DFT results

## RbMgTlF4 (space group I4mm, #107), -2.4% (001) biaxial strain
PBE0+SOC results
computed smallest direct gap: 5.600 eV

## InGaAl2N4 (space group P-42m, #111), under 2.5 GPa
HSE results
computed smallest direct gap: 3.219 eV

## ordered Ge0.9Si0.1 (space group R3m, #160)
M06-SX results
computed smallest direct gap: 0.966 eV

## BaAgI2Br (space group C2)
GW (G₀W₀@r²SCAN) results
computed smallest direct gap: 4.627 eV

## half-Heusler HfCoBi (space group F-43m)
WC results
computed smallest direct gap: 1.651 eV

## GaBAs2 (space group P-4m2, #115)
PBE0-1/3 results
computed smallest direct gap: 2.610 eV

## hydrogen (space group I4/mmm, #139), under 2 GPa
MS0 results
computed smallest direct gap: 9.296 eV
observed: H2 (solid, P63/mmc) at ambient pressure: band gap = 15.0 eV (solid molecular hydrogen)

## InGa3Al4As8 (space group R3m, #160), in the unit cell of InGa3Al4P8
HSE results
computed smallest direct gap: 1.844 eV

## 15R-silicon carbide, -0.8% (11-20) biaxial strain
HSE results
computed smallest direct gap: 4.269 eV
energy relative to the unstrained cell: 2.414 meV/atom
mean in-plane stress, positive in tension: -4.750 GPa
observed: unstrained SiC (cubic, F-43m): smallest direct gap = 6.0 eV (300 K)

## zinc-blende MgSe (space group F-43m), +2.25% biaxial strain in the (111) plane, other dimensions held
r²SCAN results
computed smallest direct gap: 3.044 eV
observed: unstrained MgSe (zincblende, F-43m): band gap = 4.0 eV

## Rb2CdI3Cl (space group Immm)
DD-r²SCANH results
computed smallest direct gap: 4.366 eV

## Li2CdGeBr6 (space group R3, #146)
HISS results
computed smallest direct gap: 4.038 eV